Simulation summary

We ran PET-OMat-S+D3(BJ) (machine-learned potential) on Cd3Mn2SeTe4 (I-4m2) (remark: not the ground state) and found that its energy of formation is -0.29 eV/atom.